Simulation summary

Calculations on neutral phosphorus on the gallium site (site 3 of 5) in Ga$_5$AlPSb$_5$ [P1] (24-atom cell) with HSE06 yield a computed energy gap between occupied and unoccupied states of 0.159 eV. With HSE06+D3(BJ), we obtain for P substituting for Si in SiCl2 [Pnma] (1 in 8) a computed energy gap between occupied and unoccupied states of 0.000 eV. With r2SCAN+rVV10, we obtain for a neutral vacant zinc site (site 4 of 5) in Hg$_3$Zn$_5$S$_6$Se$_2$ [P3m1] (48-atom cell) a computed energy gap between occupied and unoccupied states of 0.000 eV. With TASK, we obtain for SrB$_2$PtO$_6$ [R$\bar{3}$] a computed energy gap between occupied and unoccupied states of 2.897 eV. Calculations on a neutral vacant phosphorus site (site 3 of 5) in Ga$_6$NP$_5$ [P3m1] (48-atom cell) with r²SCAN (remark: doubtful: the moment doesn't fit the electron count, so bands are partly filled on this k-mesh) yield a computed energy gap between occupied and unoccupied states of 0.000 eV. Calculations on Zn substituting for Cd in Pb3CdSeTe3 [Pmmm] (1 in 4) with HSE06 yield a computed energy gap between occupied and unoccupied states of 0.169 eV. Calculations on a neutral vacant phosphorus site (site 2 of 4) in InGa$_6$P$_4$As$_3$ [Cm] (42-atom cell) with HISS yield a computed energy gap between occupied and unoccupied states of 0.000 eV. With HSE06, we obtain for cadmium on the indium site (next to 4 As) in In$_3$Ga$_2$As$_2$Sb$_3$ [F222] (1 in 9) a computed energy gap between occupied and unoccupied states of 0.000 eV. Calculations on neutral indium on the tellurium site (site 2 of 3) in In$_8$Te$_3$Se$_3$S$_2$ [Pm] (32-atom cell) with r²SCAN yield a computed energy gap between occupied and unoccupied states of 0.000 eV. Calculations on tellurium on the tantalum site in fergusonite lutetium tantalate [C2/c] (1 in 4) with DD-RSH-CAM yield a computed energy gap between occupied and unoccupied states of 2.523 eV, a M$_{tot}$ per cell of 1 Bohr magnetons and a max. atomic spin moment m$_s$ of 0.228 Bohr magnetons. With r2SCAN+rVV10, we obtain for germanium on the oxygen site (site 1 of 3) in orthorhombic molybdenum trioxide (8.33% Ge) a computed energy gap between occupied and unoccupied states of 0.000 eV. Calculations on arsenic on the tellurium site (site 4 of 5) in Hg$_5$ZnSeTe$_5$ [P1] (1 in 15) with HSE06 yield a computed energy gap between occupied and unoccupied states of 0.000 eV.